Simulation summary

Q: What does HSE06 give for a regular As-As bond near the Al₂O₃/As-terminated In₀.₅Ga₀.₅As(001) interface (interface 2: In₀.₅Ga₀.₅As(001)/Al₂O₃, lower In₀.₅Ga₀.₅As face, As termination, 1.2 Å into In₀.₅Ga₀.₅As) (remark: one site in one model; one charge is only metastable; a lower state of another sort isn't counted; includes a wider rearrangement of the stack; this method missed its lab check)?
A: The trap energy ET − EV for the +1/0 transition, with respect to the In₀.₅Ga₀.₅As valence band is -0.22 eV.